Computed values

With HSE06 hybrid DFT, we obtain for B2Mn2Zr in I4/mmm a density of states within about 0.4 eV of the Fermi level of 0.365 states/eV per atom, a spin polarisation near the Fermi level of -11.49 % and a largest spin moment on one atom of 3.045 μB.
Calculations on In_Zn (8-fold site) in Ca2Ga4SnZn3 in C222 (1 in 9) with HISS yield a density of states within about 0.4 eV of the Fermi level of 0.186 states/eV per atom.
Calculations on Ga_Al (next to 3 Co) in Al3CoCu in R3m (1 in 21) with r2SCAN meta-GGA yield a density of states within about 0.4 eV of the Fermi level of 0.435 states/eV per atom, a spin polarisation near the Fermi level of -27.94 %, a net spin moment of the cell of 11.97 μB and a largest spin moment on one atom of 1.744 μB.
Calculations on Cu_Li in Li3O12SrTa4 in Im-3 (1 in 6) with r2SCAN+D3(BJ)-ATM yield a density of states within about 0.4 eV of the Fermi level of 0.141 states/eV per atom.